DFT results

| Formula | Space group | System | Functional | Result | experiment |
|---|---|---|---|---|---|
| Al2PSb | P-4m2 | -2% uniaxial strain along [100] | DFT-PBEsol | unit cell dimension c 5.870 Å; density ρ 3.545 g cm⁻³; average nearest-neighbor distance ⟨d_NN⟩ 2.458 Å; minimum first-shell distance around Sb 2.600 Å; largest Sb–ligand distance in the first coordination shell 2.610 Å; mean lateral strain ε_lat 0.512 % | - |
| alpha-tin | - | +2.25% biaxial strain in the (110) plane | DFT-PBEsol | polycrystalline longitudinal elastic wave velocity v_l 3.415 km s⁻¹; S-wave velocity of the polycrystalline material 1.945 km s⁻¹; Θ_D (elastic) 194.9 K | unstrained Sn (I41/amd): transverse speed of sound 1670 m/s (298 K, rolled); unstrained Sn (gray, Fd-3m): Debye temperature 210 K; unstrained Sn (phase not stated): longitudinal speed of sound 3.32 km/s (plate (bulk) velocity) |
| MoRuSi | F-43m | - | DFT-r2SCAN | N(E) within ~0.2 eV of E_F 0.152 states/eV per atom; average band velocity magnitude at E_F 3.384 10⁵ m/s | - |
| TaNb2C3 | P-3m1 | - | DFT-PBEsol | formation enthalpy -0.65 eV atom⁻¹ | - |